{"formula": "reaction Ru(dmpd)2* → Ru(CH3C(CH)CHC(CH2)CH3)(dmpd)* + H* on Ru(0001) precovered with 7.5 CO per nm²", "case": "1.59 nm² cell, dmpd: 2,4-dimethylpentadienyl", "xc": "RPBE//rev-vdW-DF2", "difference in gas-referenced transition-state energy between the covered and clean surfaces (covered − clean) [eV]": 2.38}